Simulation summary

- orthorhombic MgBe₃C₈ (space group #71): rVV10 hole conductivity effective mass (directional harmonic mean) 0.900 mₑ, largest normal-mode wavenumber at the simulation cell's Brillouin-zone center 2018 cm-1
- rhombohedral Sc₄YAl₃N₈ (space group #160): r²SCAN hole conductivity effective mass (directional harmonic mean) 0.445 mₑ
- trigonal Mg₃Pb₂HgS₆ (space group #156): PBEsol hole conductivity effective mass (directional harmonic mean) 0.930 mₑ
- Cu3AgCl4 (space group I-42m): PBEsol hole conductivity effective mass (directional harmonic mean) 0.628 mₑ, shear modulus (VRH average) 3.03 GPa, isotropic Young's modulus in the Voigt–Reuss–Hill (VRH) scheme 8.92 GPa, C11 61.75 GPa, C12 54.41 GPa